The band of the umbrella of CH3 bonded to Si (3 modes per cell) at the reacting site after the step O-H* + SiMe3(NMe2) → O-SiMe3* + HNMe2 on alpha-quartz SiO2(10-10) carrying 7.6 vicinal silanols per square nanometre (1.3 nm² cell) was studied in r2SCAN+rVV10 (remark: not checked against measurements; the product may have lower forms), where its infrared intensity (per cell, field normal to the surface) equals 18 km/mol.